| formula | space group | case | functional | remark | result | experimental value |
|---|---|---|---|---|---|---|
| Ti₇Ge | #200 | - | HSE06 hybrid DFT | - | volume 16.7 Å³/atom | - |
| MgCaTe₂ | #166 | biaxially strained by -3.6% in the (0001) plane, cell otherwise fixed | DFT (PBEsol) | - | energy relative to the unstrained cell 26.34 meV/atom; mean in-plane stress, positive in tension -4.458 GPa | - |
| CrPt4Pd | Pmmm | - | MACE-MPA-0 (machine-learned potential) | - | highest zone-centre vibration of the computed cell 215.9 cm⁻¹ | - |
| Mg3Au2Ag | P4/mmm | on the lattice of Mg3Ir2Ag | r2SCAN meta-GGA | - | phonon-limited resistivity at 300 K 3.8 μΩ cm | - |
| AlCuMg₂Se₄ | #121 | biaxially strained by -3% in the (100) plane | SOGGA | - | energy relative to the unstrained cell 7.745 meV/atom; mean in-plane stress, positive in tension -1.777 GPa | - |
| Al₂CuPd | #123 | - | HSE06 hybrid DFT | - | computed band gap 0.00 eV | - |
| PbGeAs₂ | #122 | - | DFT (PBEsol) | - | lowest optical phonon at the zone centre (negative if imaginary) 29.44 cm⁻¹ | - |
| Al₂CuZnLi₄ | #65 | - | HSE06 hybrid DFT | - | volume 15.1 Å³/atom | - |
| InAgSe | #63 | - | DFT (PBEsol) | - | density of states within about 0.2 eV of the Fermi level 0.306 states/eV per atom | - |
| InGa3AlAs2Sb3 | Cm | at 4.5 GPa | HSE06 hybrid DFT | - | computed band gap 1.12 eV | - |
| SrOBr | #12 | under 6 GPa pressure | PET-MAD-S 1.6+D3(BJ) (machine-learned potential) | - | lowest optical phonon at the zone centre (negative if imaginary) 93.26 cm⁻¹ | - |
| GaInSc₂N₄ | #156 | ε_[0001] = +0.8%, uniaxial | DFT (PBEsol) | - | energy relative to the unstrained cell 0.202 meV/atom; uniaxial stress, positive in tension 0.727 GPa | - |
| pyrite-type CoPS | - | - | DFT-LDA | doubtful: it includes the strain energy of another functional's geometry | formation energy -0.77 eV/atom | - |
| α-GaN | - | ε_[11̄00] = +2.4%, uniaxial | B3LYP | - | computed band gap 3.41 eV | unstrained GaN (wurtzite, P63mc): band gap = 3.4 eV (at Γ) |
| Zn₅PbS₄Te₂ | #8 | - | DFT (PBEsol) | without LO-TO splitting | highest zone-center phonon frequency 324 cm-1 | - |
| PbPtZr | #216 | - | HSEsol | - | computed smallest direct gap 2.039 eV | - |
| Cd2Zn3S5 | I-4m2 | - | DFT (PBEsol) | - | static dielectric constant 9.5 | - |
| ZnRu₂W | #225 | - | LAK | - | volume 14.5 Å³/atom | - |
| AlZrC | #129 | - | r2SCAN meta-GGA | - | formation energy -0.66 eV/atom | - |
| RhCaSi | #129 | - | r2SCAN meta-GGA | - | resistivity times mean free path, ρλ (along c) 20.09 10⁻¹⁶ Ω m² | - |
| Al₂TiSi | #119 | lattice fixed to that of ZrAl₂Si | PBEsol+DMFT | - | largest lasting moment of a d shell in the paramagnet 0.102 μB; largest instantaneous moment of a d shell 1.654 μB; mass enhancement of the quasiparticles 1.125 | - |
| CGeSi₄ | #8 | - | r2SCAN meta-GGA | - | density of states within about 0.2 eV of the Fermi level 0.048 states/eV per atom | - |
| PdCa₃Ba | #107 | - | HSE06 hybrid DFT | - | formation energy -0.34 eV/atom | - |
| RbKPtC2 | P3m1 | - | TM | - | mean electron effective mass 0.28 m_e | - |